Simulation summary

We ran r²SCAN+rVV10 on MoO2Br2 adsorbed on amorphous Si₃N₄ with 4.3 NH₂ and 4.3 NH per 100 Å² of surface (1.16 nm² supercell) (remark: one patch of a glass that a learned potential made; the slab has a lower form) and found that its shortest distance from the molecule's Mo to the surface's N is 2.26 Å, its shortest distance from the molecule's O to the surface's H is 2.25 Å, its elongation of the molecule's most stretched Mo-Br bond on adsorption is 6 % and its net Bader charge of the adsorbed molecule is -0.24 e. We ran r²SCAN+rVV10 on MoO2Br2 adsorbed on a full inhibitor layer of bis(dimethylamino)dimethylsilane (bound by SiMe2(NMe2)2 → SiC4H12N* + C2H6N*; 1.1 per nm²) on bare TiN(100) (1.78 nm² cell) and found that its shortest distance from the molecule's Mo to the surface's N is 2.19 Å, its shortest distance from the molecule's O to the surface's Ti is 1.87 Å, its height of the precursor's Mo above the undisturbed layer's top heavy atom is -0.9 Å and its net Bader charge of the adsorbed molecule is -1.57 e.